DFT results

At the rev-vdW-DF2 level, Br substituting for one Mo atom 0.7 Å beneath the stepped Mo(321) surface (relaxed Br position: off-site) shows a z(Br) − z(top atoms of clean surface) of 1.15 Å, an off-centre displacement of the bromine atom of 2.07 Å, a shortest d(Br–Mo) of 2.65 Å, a Bader charge on Br of -0.55 e and a maximum atomic displacement d<sub>max</sub> in the host of 0.10 Å.